Simulation summary

compound & system & functional & remark & result \\
\hline
amorphous oxide with a metal composition of In:Ga:Zn = 1:2:1 & O atom (bonded to 2 In, 1 Ga and 1 Zn; 2.81 Å from the defect) at an O vacancy holding one H (charge +1; as H on metal; the missing O was bonded to 1 In, 1 Ga and 1 Zn; nearest metals Ga at 1.8 Å, In at 2.1 Å, Zn at 2.5 Å, Ga at 2.8 Å and Zn at 3.4 Å) & r2SCAN meta-GGA & such values missed their lab check; a learned potential made the glass & electric quadrupole coupling constant C_Q of the O-17 nucleus -2.09 MHz; asymmetry η$_{Q}$ of the quadrupole coupling tensor 0.19 \\
gaseous InCl2(NMe2) & name: dichloro(dimethylamido)indium & binary-encounter-Bethe (BEB) theory on Hartree-Fock orbitals with an ωB97M-V threshold & not checked against measurements & maximum total ionisation cross section by electron impact 17.2 Å²; electron energy at which the ionization cross section peaks 76 eV \\
gas-phase reaction ZrCp2Me2 → ZrCpMe2 + Cp & - & ωB97M-V//PBE0-D3(BJ) & not checked against measurements & DH_298 (bond dissociation enthalpy) 432.5 kJ/mol; reaction Gibbs free energy at 298 K and 1 bar 359 kJ/mol; reaction Gibbs free energy at 500 K and 1 bar 312 kJ/mol; reaction Gibbs free energy at 700 K and 1 bar 265 kJ/mol \\
gas-phase dissociation ZnH(OMe) → ZnH + OCH3 & - & ωB97M-V//ωB97X-D3(BJ) & not checked against measurements & energy required to break the bond at T = 0 K 3.65 eV \\
gas-phase ion-pair formation e⁻ + TeMe(SiH3) → Te(SiH3)⁻ + CH3⁺ + e⁻ & - & r²SCAN-D4//ωB97X-D3(BJ) & not checked against measurements & thermochemical threshold at 0 K 9.80 eV \\
single Ta adatom at a square-microfacet (A-type) step on the Ru(0001) surface & - & transition-state theory on PBEsol & the same calculation in r2SCAN+rVV10 missed its lab check on barriers & single-path rate of terrace migration by hopping at 25 °C 10000 s⁻¹; single-path rate of terrace migration by hopping at 100 °C 490000 s⁻¹; single-path rate of terrace migration by hopping at 250 °C 3.9e+07 s⁻¹; single-path rate of terrace migration by hopping at 400 °C 4.4e+08 s⁻¹ \\
polar Pca2₁ phase of Hf$_{0.5}$Zr$_{0.5}$O$_{2}$ with 6.25 cat.% Zn and compensating vacancies on 3.12% of O sites & no applied stress, one SQS realization with cell contents Hf$_{15}$Zr$_{15}$Zn$_{2}$O$_{62}$ & DFT-LDA & - & average low-frequency dielectric constant at constant strain 23.6; clamped static relative permittivity along a (long axis) 20.5; clamped static relative permittivity along b 24.3; static dielectric tensor component ε$_{33}$ at fixed strain, with 3 along the polar axis c 26.1 \\
Al_2 cluster adsorbed on Ti(0001) & lowest-lying isomer found, unreacted with the support & RPBE & the same calculation in r2SCAN+rVV10 missed its lab check; the slab's magnetism may be an artefact & cluster binding energy per atom vs. separated adatoms on the surface (positive = bound) 0.08 eV; dissociation energy for loss of one atom as an isolated adatom 0.17 eV; E$_{form}$ per atom (vs. bulk metal) -0.18 eV; E$_{b}$/n relative to isolated gas-phase atoms (positive = bound) 3.34 eV \\
the reaction Rh(C2H5)F5* + H* → RhF5* + C2H6* on Rh(111) & - & optB88-vdW//rev-vdW-DF2 & this method puts whole depositions too far uphill & reaction energy E$_{rxn}$, non-interacting separate adsorbates -0.42 eV \\
amorphous oxide with a metal composition of In:Ga:Zn = 3:1:2 & Ga atom (neighbours O at 1.83, 1.84 and 1.85 Å; H at 1.60 Å; nearest metal Ga at 3.10 Å; 1.6 Å from the defect) at an O vacancy holding two H (charge +2; as one H on metal and a hydroxyl; the missing O was bonded to 2 In and 1 Ga; nearest metals Ga at 1.8 Å, In at 2.2 Å, In at 2.4 Å, Ga at 3.4 Å and Zn at 3.5 Å) & LAK ΔSCF on r²SCAN geometries & not checked against measurements; a learned potential made the glass; without the cell's charged background, about 0.2 eV higher per unit of positive charge & Ga 2p XPS binding energy shift vs. the mean over Ga atoms in the defect-free film 0.50 eV \\
amorphous InGaZnO4 (cooled at 3 K/ps) & Ga atom (bonded to 5 O; 3.82 Å from the defect) at interstitial H (charge +1; as a hydroxyl; nearest metals Ga at 2.3 Å, Zn at 2.4 Å, Zn at 2.5 Å, Ga at 2.6 Å and Zn at 3.2 Å) & LAK on r²SCAN geometries & such values missed their lab check; a learned potential made the glass & C_Q (e²qQ/h) of ⁷¹Ga -6.8 MHz \\
substitutional N on the O site in amorphous In-Zn-O (In:Zn = 2:1) & for E$_{F}$ at the conduction band minimum and ½N$_{2}$ and ½O$_{2}$ reservoirs, at the oxygen site formerly bound to indium at 2.04, 2.05 and 2.11 Å & DD-PBE0 & a learned potential made the glass; not checked against measurements, and a related check on crystals missed; a single hole may be bound too weakly; one site in one model & formation energy of the defect in the 0 charge state 4.76 eV \\